First-principles data

Within GGA-PBE, PbOsPAs (space group P3m1) is found to have a theoretical band gap of 0.00 eV.

ordered Sn₀.₂₅Ge₀.₇₅Se (space group Pm) (uniaxially strained by +1.5% along [010], zero transverse strain) was studied in HSE06@PBE, where its theoretical band gap equals 1.22 eV.

In the lab, unstrained KTa0.5Nb0.5O3 (alloy) shows a band gap of 3.6 eV. K2TaNbO6 (space group P4/mmm) (+1.2% shear strain between [100] and [001]) was studied in HSE06@PBE, where its theoretical band gap equals 3.49 eV.

Within HSE06@PBE, O₂PbSeZr (space group P4/mmm) is found to have a theoretical band gap of 1.43 eV.